Simulation summary

* monoclinic HfO2 [P21/c], C on O's site next to La on Hf's site, charge +2, spin 1/2, on the O site with 3 Hf at a mean 2.08 Å, about C1 symmetry, nucleus: O with 4 Hf at 2.10 to 2.23 Å, 2.65 Å from the atom with the most spin: DD-PBE0 on HSE06 geometries isotropic ¹⁷O HFCC -10.7 MHz, A_dip(¹⁷O) (A∥ = A_iso + 2A_dip) -2.94 MHz, ¹⁷O CQ -1.00 MHz, Voronoi atomic spin population ρ 0.022 electrons
* sapphire (aluminium oxide), Zn substitutional on Al complexed with a N substitutional on O (ZnAl–NO), charge 0, spin 1, about C1 symmetry, nucleus: O with 4 Al at 1.86 to 1.99 Å, 2.61 Å from the atom with the most spin: DD-PBE0 on HSE06 geometries isotropic ¹⁷O HFCC -6.14 MHz, A_dip(¹⁷O) (A∥ = A_iso + 2A_dip) -4.18 MHz, ¹⁷O CQ 2.08 MHz, Voronoi atomic spin population ρ 0.042 electrons